DFT results

reaction Ti(N(CH3)2)2(NH2)* → Ti(HN(CH3)2)(N(CH3)2)(NH)* on N/Ti-terminated TiN(100) | RPBE//rev-vdW-DF2 | activation barrier from the adsorbed reactant: 1.12 eV
platinum monosilicide (PtSi) (space group #62), randomly placed Pt vacancies, 3.0 per 100 lattice sites, or 6% of the Pt sites | DFT (PBEsol) (remark: the perfect host distorts too) | density of states at the Fermi level: 0.23 states/(eV atom)